Simulation summary

DFT-PBE run on AgCuIn2Se2S2 (C2), 1 + 1 superlattice finished: average bond length from Se to its 4 closest atoms = 2.604 Å, average bond length from S to its 4 closest atoms = 2.485 Å
DFT-PBE run on Cd3ZnS2Se2 (Pm) finished: average bond length from Se to its 4 closest atoms = 2.609 Å